B<sub>4</sub>PAs<sub>2</sub>Sb (space group R3m, no. 160), (11-20) surface plane, 3.4-Å-thick slab by MVS => theoretical energy gap 1.72 eV
Sn3GeS4Se4, neutral S-on-Se antisite (site 3 of 4) in a sheet, 36-atom cell, from the pure elements by r2SCAN => E<sub>f</sub> -0.17 eV
Au<sub>2</sub>Sn<sub>2</sub>Sb (space group Cmc2<sub>1</sub>, no. 36), Sn-site Cd (CdSn) (next to 3 Au and 1 Sb), substitution level 1/12 by LDA (remark: doubtful: it includes the strain energy of another functional's geometry) => substitution energy 0.11 eV
Pb<sub>6</sub>Sn<sub>2</sub>Se<sub>2</sub>AsTe<sub>5</sub> (space group Cm, no. 8), short dopant–dopant distance by PBEsol => theoretical E<sub>LUMO</sub> − E<sub>HOMO</sub> 0.000 eV